First-principles data

The (100) surface of Sc5RuAl4 (P4/mmm) (ending in RuAl3 (out of RuAl4) over 5 Sc) was studied in DFT (r2SCAN), where its vacuum work function equals 4.1 eV.
the (100) L12 Co3V surface (terminated by 2 Co over VCo) was studied in DFT (r2SCAN), where its vacuum work function equals 4.4 eV.
the (100) orthorhombic Ir2Si surface (Pnma) (terminated by Ir over Ir) was studied in DFT (r2SCAN), where its vacuum work function equals 4.8 eV.
Within DFT (r2SCAN), the (100) orthorhombic Ga3ZnCa4 surface (Pmm2) (terminated by Ca2Ga2 over Ca2ZnGa) is found to have a vacuum work function of 2.7 eV.
the (0001) hexagonal Au5Ba surface (P6/mmm) (terminated by BaAu2 over 3 Au) was studied in DFT (r2SCAN), where its vacuum work function equals 3.5 eV.
Within DFT (r2SCAN), the (001) orthorhombic PtIrY2Si4 surface (Amm2) (terminated by a half-occupied layer of Y over Pt) is found to have a vacuum work function of 3.0 eV.
Within DFT (r2SCAN), the (110) surface of YRh2 (Fd-3m) (ending in YRh over Rh) is found to have a vacuum work function of 3.5 eV.
the (11-20) hexagonal InLu2 surface (P63/mmc) (terminated by InLu2 over InLu2) was studied in DFT (r2SCAN), where its vacuum work function equals 3.5 eV.
Within DFT (r2SCAN), the (21-30) surface of La5Ru19P12 (P-62m) (ending in RuP over LaRuP) is found to have a vacuum work function of 4.2 eV.
Within DFT (r2SCAN), the (100) surface of A15 V3Sb (Pm-3n) (ending in V2Sb over V) is found to have a vacuum work function of 4.0 eV.
Within DFT (r2SCAN), the (011) orthorhombic InCoMn2 surface (Imm2) (terminated by a half-occupied layer of Mn over Mn and Co) is found to have a vacuum work function of 3.7 eV.
the (110) C15 Fe2Gd surface (terminated by a half-occupied layer of Fe over GdFe) was studied in DFT (r2SCAN), where its vacuum work function equals 3.5 eV.
Within DFT (r2SCAN), the (0001) surface of Ti5Si3 (P63/mcm) (ending in half a plane of Ti over Ti3Si3) is found to have a vacuum work function of 3.2 eV. When Ti5Si3 (P63/mcm) is measured, the work function is 3.71 eV.
Within DFT (r2SCAN), the (021) orthorhombic Fe2Dy3Si3 surface (Cmcm) (terminated by Si over Dy) is found to have a vacuum work function of 3.5 eV.
Within DFT (r2SCAN), the (100) surface of Sc5Co4Ni (P4/mmm) (ending in 2 Co (out of Co4Ni) over 5 Sc) is found to have a vacuum work function of 3.7 eV.
Within DFT (r2SCAN), the (100) β1-ZnNi surface (P4/mmm) (terminated by Zn over Ni) is found to have a vacuum work function of 3.5 eV.
Within DFT (r2SCAN), the (111) cubic NiSc2 surface (Fd-3m) (terminated by Ni over 3 Sc) is found to have a vacuum work function of 3.4 eV.
The (11-23) surface of ScRh3Si7 (R-3c) (ending in Sc over Si) was studied in DFT (r2SCAN), where its vacuum work function equals 4.0 eV.
Within DFT (r2SCAN), the (011) orthorhombic Ag2SrBa surface (Amm2) (terminated by a half-occupied layer of Sr over Ba) is found to have a vacuum work function of 2.5 eV.
Within DFT (r2SCAN), the (010) orthorhombic Ga3Sc7N2 surface (Cmmm) (terminated by Sc over Ga) is found to have a vacuum work function of 3.3 eV.
the (100) tetragonal AlCo2U2 surface (P4/mbm) (terminated by a half-occupied layer of Al over Co) was studied in DFT (r2SCAN), where its vacuum work function equals 3.9 eV.
Within DFT (r2SCAN), the (101) tetragonal FePrGe3 surface (I4mm) (terminated by a half-occupied layer of Pr over Ge) is found to have a vacuum work function of 3.1 eV.
Within DFT (r2SCAN), the (0001) rhombohedral GaZr2C surface (R-3m) (terminated by Ga over Zr) is found to have a vacuum work function of 4.5 eV.
Within DFT (r2SCAN), the (001) tetragonal Ga4Au3Sr2Si surface (P-4m2) (terminated by Sr over Ga) is found to have a vacuum work function of 2.1 eV.